At the r²SCAN level, tetragonal Ir5CuAl4 (space group P4/mmm) shows a cell volume per atom of 13.3 Å3/atom.

At the r²SCAN level, the monoclinic HfZrCoSi2(010) surface (space group C2/m) (slab thickness = 7.7 Å) shows a mean distance to the closest neighbouring atom of 2.428 Å, a film thickness measured between the outermost atomic centers of 6.293 Å and a shortest interatomic distance of 2.164 Å.